B1 MgO, substitutional boron on the magnesium site neighboring a magnesium vacancy, charge 0, spin 1/2, about Cs symmetry, nucleus: O with 5 Mg at 2.02 to 2.07 Å, 3.06 Å from the atom with the most spin, mean of 2 alike by r2SCAN on HSE06 geometries (remark: HSE06, which gave the structure, may spread the hole too far) → e²qQ/h for ¹⁷O 0.94 MHz, net spin within the atom's Voronoi cell 0.068 electrons
a-In–Ga–Zn–O with cation ratio In:Ga:Zn = 4:1:1, O atom (bonded to 2 In and 1 Ga; to 3 In and 1 Ga without the defect; 3.39 Å from the defect) at an O vacancy with one H 4.0 Å away (charge -1; as H on metal; the missing O was bonded to 4 In; the metals nearest to the vacant site are In at 1.7 Å, In at 1.9 Å, In at 2.0 Å, Zn at 3.7 Å and Ga at 3.8 Å) by r2SCAN (remark: not checked against measurements; a learned potential made the glass; metals trap two of the electrons, and in HSE06 such forms are almost never as stable as charge +1; without the cell's charged background, about 0.2 eV higher per unit of positive charge; with the core hole its sign may differ) → initial-state O 1s core-level shift (CLS) from the mean O binding energy in the defect-free film 0.24 eV, defect-induced initial-state shift in the O 1s binding energy of the same atom -0.25 eV
low quartz (SiO2), substitutional boron on the silicon site neighboring substitutional hafnium on the silicon site, lowest formation energy configuration for each q by HSE06 (remark: the supercell may bias an open shell's anisotropy; not checked against measurements) → P_min (q = 0), lowest principal value of the elastic dipole tensor Pij (P > 0 for expansion) -4.2 eV, P2 (q = 0), elastic dipole tensor eigenvalue with P1 ≤ P2 ≤ P3 (positive for expansion) 2.7 eV, elastic dipole tensor, max. principal value (q = 0, > 0 for expansion) 6.3 eV
NH2- and H-passivated Si(100)-2×1 (one of each per dimer, NH2 lining one side of the row and H the other), F atom (in F4S, which has no bond to the surface; bonded to S; accepting an H bond from N; one of 2 alike) of reacted SF6 (split into F4S (with no bond to the surface) and 2 × F (on Si)), at a coverage of 0.85/nm² by PBEsol ΔSCF on r2SCAN+rVV10 geometries (remark: its lab check passed, but had no case like this; other products may be lower) → binding energy Eb of the fluorine 1s level with respect to the vacuum level of the surface without adsorbates (calibrated to one measured line) 690.28 eV
shorted MIM capacitor with a wurtzite Al0.67Sc0.33N(0001) dielectric and Mo(110) electrodes, 8 cation planes thick, ordered alloy with zigzag chains of the rarer cation, bcc Mo strained to fit the film, abrupt single-domain model, with W in place of the metal of the electrode's first plane at its top interface, polarized toward the top interface by RPBE on r2SCAN+rVV10 geometries (remark: not checked against measurements) → Ez in the film (+z along the out-of-plane polarization) 2.2 MV/cm
elementary step RuH2(PF3)4* → RuH(PF3)4* + H* at the Al/Ru-terminated (110) surface of RuAl by RPBE//rev-vdW-DF2 (remark: this method puts whole depositions too far uphill; a pose with a barely broken bond is lower) → reaction energy for separately adsorbed reactants and products -1.22 eV
a-In–Ga–Zn–O with cation ratio In:Ga:Zn = 5:1:6, In atom (neighbours O at 2.05, 2.11, 2.12, 2.22 and 2.26 Å; nearest metal Zn at 3.01 Å; 2.66 Å from the defect) at interstitial H (charge +1; as a hydroxyl; nearest metals Ga at 2.6 Å, In at 2.7 Å, In at 2.8 Å, In at 2.9 Å and Zn at 3.3 Å) by HSE06 on r2SCAN geometries (remark: such values missed their lab check, which had only other elements; a learned potential made the glass) → ¹¹⁵In NQCC (C_Q) -231 MHz, η (EFG) 0.58
pristine bixbyite-type In2O3(111), F atom (bonded to 3 In of the surface) of reacted WF6 (split into F5W (on In and O) and F (on In)), at a coverage of 0.56/nm² by PBEsol ΔSCF on r2SCAN+rVV10 geometries (remark: not checked against measurements; other products may be lower) → F 1s BE shift (reference: F attached to W in WF6 vapor) -3.76 eV
Al2Pt [Fm-3m, No. 225], substitutional tin on the platinum site, chemical-potential range limited by precipitation of the pure elements or by vacancies forming spontaneously, without other compounds as competing phases by PBEsol on r2SCAN geometries (remark: not checked against measurements) → solution energy of Sn under Pt-rich conditions, relative to bulk Sn 2.69 eV, solution energy of Sn under Al-rich conditions, relative to bulk Sn 0.09 eV
third intermediate in the aqueous cleavage of the Si-O bond of Si(NH2)2(OH)-OSiH3 (a cluster model of silicon oxynitride) by water (helped by NH3), 3 further explicit waters, etchant at 1 mol/L, associative path; at this point: adduct by B3LYP-D4/C-PCM → distance between the central Si and the leaving O 1.729 angstrom
bare Nb(110) substrate, ordered monolayer of the phosphonic acid C12H27O3P (R-PO(OH)2 → RPO3H* + ½ H2, R = dodecyl), surface density 3.72 molecules per nm², 2 in each cell by r2SCAN+rVV10 on rev-vdW-DF2 geometries (remark: this kind of calculation missed its lab check; such changes were mostly too negative) → coating-induced work function change -2.17 eV
gaseous Ru(vtms)(CO)3⁺, doublet, cation of: tricarbonyl(vinyltrimethylsilane)ruthenium by ωB97X-D3(BJ) → shortest Ru–C bond length (central atom to ligand) 1.934 angstrom, maximum centre-to-ligand Ru–C distance 2.395 angstrom, smallest C–Ru–C bond angle 89 deg, largest C–Ru–C bond angle 176 deg, smallest C-Ru-vtms angle 90 degrees, largest C-Ru-vtms angle 176 degrees
adsorbate-free Ti(0001), surface Ti atom (bonded to 11 Ti, and to Mo and Cl of the adsorbate; 0.3 Å below the adsorbate-free surface's top heavy atom) beside the adsorbed product of the step MoCl5 → MoCl4* + Cl*, at a coverage of 0.84/nm² by r2SCAN on r2SCAN+rVV10 geometries (remark: the product may have lower forms) → ground-state partial charge on Ti from Bader analysis 0.29 e, Bader charge on Ti in the core-hole state, including the charge of the hole -0.37 e
WSi2 [I4/mmm, No. 139], substitutional potassium on the silicon site, chemical-potential range limited by precipitation of the pure elements or by vacancies forming spontaneously, without other compounds as competing phases by PBEsol on r2SCAN geometries (remark: not checked against measurements; may not be converged with the cell's size) → solution energy of K under W-rich conditions, relative to bulk K 6.28 eV, solution energy of K under Si-rich conditions, relative to bulk K 6.95 eV
P-4m2 InAlP2 doped with 1.4×10²¹ cm⁻³ C (12.5% of the In sites), ordered alloy, neutral dopants (periodic supercell), pristine r2SCAN lattice, site symmetry Cs, spin-orbit coupling excluded by HSE06 on r2SCAN geometries (remark: not checked against measurements; another form is close in energy, and other methods may prefer it) → Γ→Z conduction valley energy at fraction 0.21 relative to the conduction band edge (undoped host) 0.136 eV, separation of the R conduction valley above the conduction band edge in the pristine host 0.327 eV
baddeleyite-type HfO2, substitutional aluminum on the hafnium site neighboring an oxygen vacancy, 4-coordinate O site, mean O–Hf bond length 2.20 Å, spin-only moments 0 μB (charge -1) and 1 μB (charge -2) by HSE06 (remark: the pair isn't bound at some charges; from an extrapolated curve; such barriers missed their lab check, and real ones can be far lower) → ΔEb for e⁻ capture (Marcus), initial charge state -1 0.14 eV